Compound & Symmetry & System & Theory & Remark & Result \\
\hline
elemental silicon & - & interstitial vanadium, with the pure elements as reservoirs & r²SCAN with HSE06 band edges & a lower state may be missing & defect formation energy E^f for a mid-gap Fermi level 1.55 eV; favored charge state for the Fermi level at the gap center 1 e \\
the aqueous cleavage of the Si-O bond of Si(OSi(OH)3)(OH)2-OSi(OH)3 (a cluster model of SiO2) by water & - & 3 further explicit waters, in pure water, associative path & r²SCAN-D4/SMD//B3LYP-D4 & this method missed its lab check; in ωB97M-V/SMD it lies below a neighboring minimum, so is no barrier from that side; a structure keeps a stray imaginary mode & free energy of the third transition state (Si-O bond breaking) with respect to the isolated reactants at 25 °C 63.7 kJ/mol \\
monoclinic gallia & - & strontium at the gallium position, in its lowest form at each charge & HSE06 & not checked against measurements & lowest principal elastic dipole moment at charge -1 and EF = Ev (positive sign: defect expands the lattice) 17.8 eV; intermediate principal component of the defect elastic dipole in charge state -1, Fermi energy at the valence-band maximum, positive for a defect that expands the host 19.7 eV; P_max(q = -1, EF = E_VBM), largest eigenvalue of the elastic dipole tensor (positive = expansion) 24.2 eV \\
monoclinic P21/c HfO2 with 3.12% cation-site Sr doping and 1.56% of O sites vacant for charge compensation & - & clamped to the polar phase's (001) plane at +3% biaxial strain, in its own lowest orientation, one quasi-random Hf31SrO63 cell & r²SCAN+rVV10 & - & mean Bader charge on Sr atoms 1.59 e; mean Bader charge on Hf atoms 2.72 e; mean Bader charge on O atoms -1.36 e \\
reaction Sc(acac)2* + H* → Sc(acac)* + Hacac* on Al/Sc-terminated Al3Sc(111) & - & Hacac: acetylacetone (enol), acac: acetylacetonate & harmonic transition-state theory on optB88-vdW//rev-vdW-DF2 & the same calculation in rev-vdW-DF2 missed its lab check on barriers; the saddle is only one stage's, and another may be higher; the barrier may be too low, as DFT didn't follow the whole path; DFT didn't follow the whole path; the saddle is mainly another motion than the bond's breaking & log10 of the forward rate constant in s⁻¹ at 200 °C, per site at unit coverages -17.3; log10 of the forward rate constant in s⁻¹ at 300 °C, per site at unit coverages -11.8; log10 of the forward rate constant in s⁻¹ at 400 °C, per site at unit coverages -7.9; log10 kb (s⁻¹ per site, unit coverages) at 300 °C 4.8 \\
clean m-HfO2(-111) & - & one impact of a neutral 50 eV Ar atom, incident along the normal, aimed at a point 0.1 Å from the highest atom, which is O, on a line that passes 0.10 Å from O at the top and 1.82 Å from Hf 0.9 Å below the top, slab at 0 K, depths below the host's highest atom, negative above it & r²SCAN molecular dynamics & one trajectory, not a mean & ΔPE at 230.4 fs 18.09 eV; ΔPE at 272.3 fs 20.17 eV \\
Ga-O bond cleavage by HCl in aqueous solution in Ga(OH)2(H2O)-OSn(OH)3 (a cluster model for In, Ga, Zn or Sn oxides such as IGZO or ITO) & - & 3 further explicit waters, etchant at 1 mol/L, its parts already together, a path on which the metal first binds the new group & r²SCAN-D4/SMD//B3LYP-D4 & this method missed its lab check; the vibrations don't confirm a saddle; the metal has fewer neighbors than in many solids, so may react far more easily than its film; the metal may hold too few waters; ωB97M-V's barriers on metals are below measured ones; forms with a further bridge, which can be much lower, were left out & Gibbs energy of activation at 25 °C taken as the largest increase from the reactants or any preceding minimum 19.9 kJ/mol; log10 of the Eyring rate constant per bond (s⁻¹) at 25 °C and 1 M preassociated etchant 9.3 \\
RP Sr5Ti4O13 & - & (001) film clamped to the lattice of SrMoO3, space group Cmc21, the ideal Ruddlesden-Popper cell's axes a ≤ b & LDA & the same calculation in PBEsol on the r2SCAN+rVV10 structure missed its lab check & ε∞ along a 5.64; ε^∞_bb 5.64; optical-frequency dielectric constant for E ∥ c 5.64 \\
β-Si3N4(0001) surface terminated with 6.0 OH nm⁻² and 6.0 NH nm⁻² & - & bis(cyclopentadienyl)dihydridomolybdenum adsorbed, 1.50 nm² cell & transition-state theory on ωB97M-V//r²SCAN+rVV10 & not checked against measurements; the slab has a lower form & Arrhenius activation energy Ea,des for desorption of the intact molecule, T = 250 °C 0.83 eV; decadic logarithm of the molecular desorption rate constant in s⁻¹ at 150 °C 7.3; decadic logarithm of the molecular desorption rate constant in s⁻¹ at 250 °C 9.2; decadic logarithm of the molecular desorption rate constant in s⁻¹ at 350 °C 10.5; decadic logarithm of the molecular desorption rate constant in s⁻¹ at 450 °C 11.4 \\
amorphous Ga-Zn oxide (Ga:Zn = 1:2) & - & Zn atom (bonded to 6 O; to 5 O without the defect; 3.70 Å from the defect) at interstitial H (charge -1; as H on metal; nearest metals Zn at 1.6 Å, Zn at 1.8 Å, Zn at 2.8 Å, Zn at 3.2 Å and Ga at 3.3 Å) & HSE06 on r²SCAN geometries & such values missed their lab check; a learned potential made the glass; usually not the lowest form at this charge; includes a lasting rearrangement of the glass; the sign means little, as η is near 1 & ⁶⁷Zn NMR quadrupolar coupling parameter C_Q 13.2 MHz \\
polar orthorhombic (Pca21) Hf0.5Zr0.5O2 with In on 6.25% of the cation sites and Ta on 6.25% of the cation sites & - & stress-free, one quasi-random Hf14Zr14In2Ta2O64 cell, lowest unconstrained path found for polarization reversal in 32 formula units & r²SCAN+rVV10 & - & volume per cation site (TS) 33.14 Å³; calculated energy band gap (at the transition state) 4.19 eV \\
PtAl & P213 & Al randomly substituted for Pt, 6.2 per 100 lattice sites, or 12% of the Pt sites, atoms at rest, averaged over directions & r²SCAN + Kubo-Greenwood on PBEsol geometries & not checked against measurements; the host has few or slow carriers, so it may be off severalfold & ρ_res 130 μΩ-cm; residual resistivity per unit defect concentration 21 μΩ cm per % of sites \\